## ordered SnTe0.25S0.75 (#6)
the study of doping limits (r2SCAN+rVV10, against HSE06's band edges) results
n-type doping limit (E_CBM − EF): 0.361 eV

## CaCu2O4 (#88)
the study of doping limits (r2SCAN, against HSE06's band edges) results
n-type doping limit (E_CBM − EF): -1.55 eV
p-type pinning level E_pin − E_VBM: 0.58 eV